Computed values

At the r2SCAN level, MgNi4Sr [F-43m] shows a ρ_calc of 6.46 g/cm^3, a cohesive energy of 3.67 eV per atom and a total DOS at the Fermi energy of 0.695 per eV per atom.
At the r2SCAN level, BeCaCdF4O4Se [I-4m2] shows a ρ_calc of 4.10 g/cm^3, a decomposition energy ΔEd (compound minus competing phases) of 30 meV/atom and a cohesive energy of 4.43 eV per atom.